{"formula": "Cu2MoSe4", "sg": "P-42m", "case": "interstitial Cu, in the growth that favours it most", "xc": "r²SCAN+rVV10 with HSE06 band edges", "formation energy (E_F = E_g/2) [eV]": 0.74}
{"formula": "In₂V₂O₇", "sg": "Cm", "xc": "r²SCAN+U", "average volume per atom [Å3/atom]": 13.3}